Calculated properties

Crystal & Case & Method & Remark & Hf 4f core-level shift relative to the same atom in the defect-free structure [eV] & ΔEB^initial(Hf 4f) vs. the same atom without the defect [eV] & ΔEB^final(Hf 4f), screening term only, vs. the same atom without the defect [eV] \\
\hline
monoclinic HfO2(001) slab supported on non-crystalline SiO2 & Hf atom (bonded to 6 O at 2.04 to 2.31 Å; 2.0 Å from the defect's centre; 3.9 Å into the monoclinic HfO2 from the interface) at an O vacancy (charge -2; 2.5 Å into the monoclinic HfO2 from the interface) in a stack & PBEsol ΔSCF on HSE06 geometries & atoms' shifts narrowly missed their lab check; one small model of the interface; the frozen core made Hf's shifts 21% too large in test molecules & -1.97 & -1.28 & -0.69 \\